{"compound": "monoclinic hafnium oxide", "space_group": "P2₁/c", "system": "pair made of calcium substituting for hafnium and calcium substituting for hafnium (CaHf–CaHf)", "method": "HSE", "remark": "the host may rearrange around Ca_Hf–Ca_Hf(0); the host may rearrange around Ca_Hf(0)", "binding energy (positive if they attract) (Fermi level at the host's own trapped hole's level) [eV]": 0.36, "binding energy (positive if they attract) (between neutral defects) [eV]": 0.36}
{"compound": "α-germanium monosulfide", "system": "aluminum substituting for germanium (AlGe)", "method": "r²SCAN+rVV10 with HSE06 band edges", "unpaired electrons (charge +1)": 0.00, "unpaired electrons (charge 0)": 1, "unpaired electrons (charge -1)": 0.00}
{"compound": "Fe₂Co₃Ni₂", "space_group": "C2/m", "system": "(112) face, Fe₂Co₃Ni₂-terminated, with Fe₂Co₃Ni₂ beneath", "method": "r²SCAN", "surface energy [J/m²]": 2.29}
{"compound": "C3H10N2TeZn", "space_group": "Pbcm", "system": "(001) surface, ending in H over H and N, from the bulk band edges", "method": "r²SCAN+rVV10", "ionization potential [eV]": 4.27}
{"compound": "Cu₂Ga₂SeS₃", "space_group": "C2", "system": "(11-1) face, CuGaSeS-terminated, with GaS₂ beneath, from the bulk band edges", "method": "r²SCAN", "electron affinity [eV]": 4.20}
{"compound": "Co₁.₅Ru₀.₅MnSn", "space_group": "Fm-3m", "system": "substitutionally disordered alloy", "method": "r²SCAN", "mean nearest neighbour distances (Co–Mn) [Å]": 2.60, "mean nearest neighbour distances (Co–Sn) [Å]": 2.60, "mean nearest neighbour distances (Ru–Mn) [Å]": 2.65, "mean nearest neighbour distances (Ru–Sn) [Å]": 2.66}
{"compound": "SrMg₃TiN₄", "space_group": "I4₁/a", "system": "magnesium-on-strontium antisite defect (MgSr)", "method": "r²SCAN with HSE06 band edges", "zero phonon line (hole capture at charge -1) [eV]": 3.31, "relaxation energy (hole capture at charge -1) [eV]": 0.69, "mean phonon energy (hole capture at charge -1) [meV]": 64, "classical barrier to nonradiative capture (hole capture at charge -1) [eV]": 2.47, "emission peak if radiative (hole capture at charge -1) [eV]": 2.62, "emission width at 300 K (hole capture at charge -1) [eV]": 0.54}
{"compound": "Al₃O₃N", "space_group": "R-3m", "system": "chromium substituting for aluminum (CrAl), site 9d at 0.5 0 0.5", "method": "HSE", "transition level above valence band (+1/0) [eV]": 1.06, "transition level below conduction band (+1/0) [eV]": 4.79, "transition level above valence band (0/-1) [eV]": 4.80, "transition level below conduction band (0/-1) [eV]": 1.05}
{"compound": "Sn₅Se₆", "space_group": "C2/m", "system": "(001) face, terminated by a half-occupied layer of Sn, with Se beneath", "method": "r²SCAN+rVV10", "tensile surface stress averaged over directions [N/m]": 0.3}
{"compound": "monoclinic germanium arsenide", "space_group": "C2/m", "method": "r²SCAN+rVV10", "energy above hull [meV/atom]": 0.0, "cohesive energy [eV/atom]": 3.62, "density [g/cm³]": 5.19, "measured": "density 5.37 g/cm³ (SiAs type, directly measured density)"}
{"compound": "β-silicon nitride", "space_group": "P6₃/m", "system": "pair made of oxygen substituting for nitrogen and aluminum substituting for silicon (ON–AlSi)", "method": "HSE", "remark": "the host may rearrange around Al_Si–O_N(-2)", "transition level above valence band (0/-2) [eV]": 4.74, "transition level below conduction band (0/-2) [eV]": 1.04}
{"compound": "KSc₂F₇", "space_group": "Cmmm", "system": "zirconium substituting for scandium (ZrSc), in the growth that favours it most", "method": "r²SCAN with HSE06 band edges", "formation energy with Fermi level at valence band top (charge +1) [eV]": -6.46, "formation energy with Fermi level at valence band top (charge 0) [eV]": 0.72}
{"compound": "LiSbF₆ (lithium hexafluoroantimonate)", "space_group": "R-3", "system": "(10-14) face, F-terminated, with F beneath", "method": "r²SCAN", "filled surface states above valence top [eV]": 0.78, "tensile surface stress averaged over directions [N/m]": 0.2}
{"compound": "KAgO", "space_group": "I4/mmm", "system": "Ba on K's site", "method": "r²SCAN with HSE06 band edges", "remark": "further charges may be stable", "transition level above valence band (+1/0) [eV]": 2.89, "transition level below conduction band (+1/0) [eV]": 0.04}
{"compound": "NaCaSiO₃(OH)", "space_group": "P2₁", "system": "silicon self-interstitial (Siᵢ)", "method": "r²SCAN with HSE06 band edges", "zero phonon line (hole capture at charge -2) [eV]": 5.47, "relaxation energy (hole capture at charge -2) [eV]": 1.45, "mean phonon energy (hole capture at charge -2) [meV]": 67, "lower bound on the Huang Rhys factor (hole capture at charge -2)": 21.8, "classical barrier to nonradiative capture (hole capture at charge -2) [eV]": 2.79, "emission peak if radiative (hole capture at charge -2) [eV]": 4.02}
{"compound": "perovskite bismuth indate", "space_group": "Pna2₁", "system": "oxygen-site vacancy (VO), site 4a at 0.17 0.16 0.23", "method": "HSE", "remark": "further charges may be stable", "transition level above valence band (+2/0) [eV]": 2.36, "transition level below conduction band (+2/0) [eV]": 1.82}